{"formula": "silver gallate", "sg": "I-42d", "case": "-1.2% uniaxial strain along [110]", "xc": "HSE06", "cell parameter a [angstrom]": 5.081, "cell parameter along the c axis [angstrom]": 8.477, "crystal density [g/cc]": 6.362, "mean distance to the closest neighbouring atom [angstrom]": 1.978, "shortest Ga–neighbor distance in the first coordination shell [angstrom]": 1.844, "longest center-to-vertex distance in the Ga coordination polyhedron [angstrom]": 1.845}
{"formula": "NiBi2", "sg": "C2/m", "xc": "r²SCAN", "cell parameter a [angstrom]": 13.02, "unit cell dimension b [angstrom]": 4.059, "cell parameter along the c axis [angstrom]": 5.562, "crystal density [g/cc]": 10.94, "mean distance to the closest neighbouring atom [angstrom]": 2.683, "conventional-cell β [degrees]": 100.1}
{"formula": "hydrogen", "sg": "I4/mmm", "case": "at 3 GPa", "xc": "HSE06+D3", "cell parameter a [angstrom]": 2.741, "crystal density [g/cc]": 0.241, "observed": "H2 (hexagonal, P63/mmc) at ambient pressure: density = 0.089 g/cm³"}
{"formula": "Ba2N2F", "sg": "C2/c", "xc": "r²SCAN", "cell parameter a [angstrom]": 13.91, "unit cell dimension b [angstrom]": 4.179, "cell parameter along the c axis [angstrom]": 7.036, "crystal density [g/cc]": 5.391, "mean distance to the closest neighbouring atom [angstrom]": 2.085, "conventional-cell β [degrees]": 104.3}
{"formula": "WAlS4", "sg": "C2/m", "xc": "r²SCAN", "cell parameter a [angstrom]": 11.11, "unit cell dimension b [angstrom]": 6.769, "cell parameter along the c axis [angstrom]": 6.109, "crystal density [g/cc]": 4.941, "mean distance to the closest neighbouring atom [angstrom]": 2.317, "conventional-cell β [degrees]": 97.32}
{"formula": "hcp elemental iron", "xc": "PBEsol", "cell parameter a [angstrom]": 2.429, "cell parameter along the c axis [angstrom]": 3.841, "crystal density [g/cc]": 9.450, "mean distance to the closest neighbouring atom [angstrom]": 2.378, "average distance from Fe to its 12 nearest neighbors [angstrom]": 2.404, "observed": "Fe (α (bcc), Im-3m): density = 7.86 g/cm³"}
{"formula": "TaNbMoP3", "sg": "R3", "xc": "r²SCAN", "cell parameter a [angstrom]": 5.719, "cell parameter along the c axis [angstrom]": 9.785, "crystal density [g/cc]": 8.318, "mean distance to the closest neighbouring atom [angstrom]": 2.502}
{"formula": "FrKI2", "sg": "R-3m", "xc": "r²SCAN", "cell parameter a [angstrom]": 5.268, "cell parameter along the c axis [angstrom]": 26.43, "crystal density [g/cc]": 4.046, "mean distance to the closest neighbouring atom [angstrom]": 3.681, "shortest K–neighbor distance in the first coordination shell [angstrom]": 3.601, "longest center-to-vertex distance in the K coordination polyhedron [angstrom]": 3.601}